DFT results

PBE0-D3(BJ)//ωB97X-D3(BJ) run on gaseous IrCp(CO) (remark: the singlet is spin-contaminated, so the true gap may be twice this; strong spin-orbit coupling is left out) finished: E(singlet) − E(triplet) = 8.6 kJ/mol
ωB97M-V//PBE0-D3(BJ) run on gaseous RhHCl2 (remark: a ground state's spin is unsure) finished: ES − ET = 7.0 kJ/mol